DFT results

Al2InGa3AsN5 (P3); AM05 (remark: doubtful: it includes the strain energy of another functional's geometry); excess enthalpy over a mechanical mixture of P31m Al2InGa3As6 and P31m Al2InGa3N6: 113.2 meV per atom